Simulation summary

Q: What does r²SCAN with hybrid band edges give for 1L MoS2 with an a-Sc0.9Al0.1O1.5 overlayer (remark: a learned potential made the glass; this method failed its lab check)?
A: The conduction band offset (Sc0.9Al0.1O1.5 relative to MoS2) is 2.825 eV and the valence band offset (MoS2 relative to Sc0.9Al0.1O1.5) is 1.046 eV.

Q: What does HSE06 hybrid DFT give for the interface of NiGe(101) on Ge(111) (remark: an idealized interface; the same calculation in r2SCAN failed its lab check)?
A: The electron Schottky barrier height is 0.46 eV and the Schottky barrier height to p-type material, φ_Bp is 0.29 eV.